First-principles data

When MgZn2S3 (space group Imm2) is calculated with r2SCAN+rVV10, the modulus of rigidity (G) is 29 GPa and the Young's modulus E is 76 GPa.
When tetragonal K$_2$Ga$_3$ (space group I4/mmm) is calculated with r2SCAN+rVV10, the modulus of rigidity (G) is 22 GPa and the Young's modulus E is 52 GPa.
When cubic TaRu$_3$ (space group Pm-3m) is calculated with r2SCAN, the modulus of rigidity (G) is 140 GPa and the Young's modulus E is 364 GPa.
We ran r2SCAN on orthorhombic W$_2$FeB$_2$ (space group Immm) and found that its modulus of rigidity (G) is 200 GPa and its Young's modulus E is 495 GPa.